AlN(10-10) (initially clean) + 3.2 HF(ads) per nm², 0.93 nm² cell by r2SCAN+rVV10 (remark: from a provisional projection) => mean F-Al ICOHP for added F bonded to 1 Al -7.64 eV, ⟨ICOBI⟩(F–Al), added F, CN_Al = 1 0.62